Simulation summary

formula & system & functional & remark & ligand-uptake reaction energy [eV] \\
\hline
chlorinated m-HfO2(-111), Cl areal density 9.2 × 10¹⁴ cm⁻² & reaction Hf* + Cl* + HNMe2(g) → Hf(NMe2)* + HCl(g) at a top Hf atom (originally bonded to 4 O and 3 Cl), A = 1.31 nm² per surface cell & rev-vdW-DF2//r2SCAN+rVV10 & not checked against measurements; includes the strain of a crowded layer; may include a rearrangement of the surface & 0.14 \\